Simulation summary

Al3GaAs4 (Amm2), -1.5% uniaxial deformation along [100] by HSE06@PBE → calculated minimum direct band gap 1.889 eV; vs measured: unstrained Ga0.25Al0.75As (alloy, F-43m): smallest direct gap = 2.42 eV (300 K, Schottky barrier photoresponse)
Ga2Tl2SeTe3 (Fmm2), -1.5% uniaxial deformation along [100] by DFT (PBEsol) → a-axis lattice constant 6.560 Å, lattice parameter b 11.66 Å, lattice parameter c 11.81 Å, volumetric mass density 7.428 g cm⁻³, nearest-neighbor distance averaged over all atoms 2.733 Å, shortest center-to-vertex distance in the Tl coordination polyhedron 3.280 Å
GeBiGa3Te7 (P3m1) by r2SCAN+rVV10 → electronic density of states near the Fermi level (within about 0.4 eV) 0.361 states/eV per atom
Mg2GaAlIn2O8 (Pm), +2% uniaxial deformation along [001] by DFT (PBE) → maximum first-shell In–neighbour separation r_max 2.252 Å, mean ε_trans -0.585 %
rutile NiF2 by DFT (PBE) (remark: not the ground state) → maximum site-projected spin moment 1.717 μB; vs measured: ordered moment = 2 μB (rutile, for Ni)
BaPbF2I2 (R-3m) by RPBE → softest optical mode frequency at q = 0 (negative if unstable) -122.4 cm⁻¹
rutile (TiO2), biaxial ε_∥ = -0.5%, (001) plane by DFT (PBEsol) (remark: doubtful: two programs disagree under PBEsol) → low-frequency dielectric constant 459; vs measured: unstrained TiO2 (rutile, P42/mnm): static permittivity = 100 (static)
Pt3FeB4 (Cm) by DFT (PBEsol) → electronic density of states near the Fermi level (within about 0.2 eV) 0.318 states/eV per atom, spin polarization ratio near the Fermi energy 19.51 %, maximum site-projected spin moment 0.337 μB
Al3In5P7As (Cm), biaxial ε_∥ = -3%, (001) plane by GFN1-xTB (tight binding) → volume 24 A^3/atom
PtTiS2Se2, nanosheet, at the lattice parameters of SnPtS2Se2 by WC (remark: doubtful) → ionisation energy 5.8 eV
Pd3Ag3Sn2 (Pmm2), +3% biaxial strain in the (001) plane by DFT (PBE) (remark: doubtful) → strain-induced change in total energy 10.60 meV per atom
Al3As2Sb (I-4m2) by PBE+D3 → formation energy from the elements -0.3 eV atom⁻¹
NiCo2HfSi4 (Pm) by PET-OMat-S (machine-learned potential) (remark: without LO-TO splitting) → highest phonon wavenumber at q = 0 (without LO–TO splitting) 482 cm⁻¹
CrV2Li3O6 (C2/m) by r2SCAN meta-GGA → net spin moment 0.0 μ_B/atom
Li2TaNbO6 (Fm-3m), at 7.5 GPa by DFT (PBEsol) (remark: doubtful) → electron band mass 0.38 m_0
WMo3S8 (Imm2), +0.8% biaxial strain in the (010) plane by PBE+D3(BJ) → calculated band gap 0.8 eV